Calculated properties

| formula | symmetry | functional | result |
|---|---|---|---|
| ordered Cs0.25Na0.75NO3 | R32, rhombohedral | r2SCAN | effective mass of electrons 2.90 m₀ |
| Y5Sn4 | P63/mcm, hexagonal | r2SCAN | Y 4d partial density of states at the Fermi level per eV per Y atom 0.68; Sn 5s partial density of states at the Fermi level per eV per Sn atom 0.012; Sn 5p partial density of states at the Fermi level per eV per Sn atom 0.32 |